Simulation summary

Compound  System  Method  Remark  Shift of the vacuum level from the unmodified surface (against the potential deep in the slab) [eV]
a rearranged form of hydroxylated tetragonal SrTiO3(001), SrO-ended, with OH that bridge two Sr and lattice OH, after replacing 6.6 OH per nm² by Cl  1.21 nm² cell  RPBE//r2SCAN+rVV10  a rebuilt layer, which a real surface needn't reach  2.47